Simulation summary

* orthorhombic Pd3Co2MnTi3Zr3 (No. 35): AM05 (remark: doubtful: it includes the strain energy of another functional's geometry) energy of mixing ΔE_mix (reference states: ZrTiCoPd and ZrTiMnPd, both in space group P4mm) 5.845 meV atom⁻¹